DFT results

According to HSE, NaTiCl2F2 (C2/c) has a maximum absolute site-projected moment within Ti spheres of 0.66 μ_B. According to HSE, ZnMnF5 (C2/c) has a maximum absolute site-projected moment within Mn spheres of 3.28 μ_B. At the HSE level, Co2Ni3Te8 (C2/m) shows a maximum absolute site-projected moment within Ni spheres of 0.93 μ_B, a maximum absolute site-projected moment within Co spheres of 0.90 μ_B and a maximum absolute site-projected moment within Te spheres of 0.13 μ_B. According to HSE, Br2CeCl (P21/m) has a maximum absolute site-projected moment within Ce spheres of 0.99 μ_B. At the HSE level, CrI2Br (C2/m) shows a maximum absolute site-projected moment within Cr spheres of 3.04 μ_B. According to HSE, Cl4CuMn (P2/m) has a maximum absolute site-projected moment within Mn spheres of 4.44 μ_B, a maximum absolute site-projected moment within Cu spheres of 0.68 μ_B and a maximum absolute site-projected moment within Cl spheres of 0.11 μ_B. At the HSE level, LaO8Sr3V2 (Amm2) shows a maximum absolute site-projected moment within V spheres of 1.41 μ_B. According to HSE, C4H12Br4CuN2 (C2/c) has a maximum absolute site-projected moment within Cu spheres of 0.61 μ_B. At the HSE level, Cl8CuMn2Rb (P-3) shows a maximum absolute site-projected moment within Mn spheres of 4.20 μ_B, a maximum absolute site-projected moment within Cu spheres of 0.76 μ_B and a maximum absolute site-projected moment within Cl spheres of 0.10 μ_B. At the HSE level, KMn(HCO2)3 (C2/c) shows a maximum absolute site-projected moment within Mn spheres of 4.30 μ_B. According to HSE, KVOF3 (Pnma) has a maximum absolute site-projected moment within V spheres of 0.73 μ_B and a maximum absolute site-projected moment within O spheres of 0.11 μ_B. According to HSE, AcCoAsO6 (C2) has a maximum absolute site-projected moment within Co spheres of 0.94 μ_B.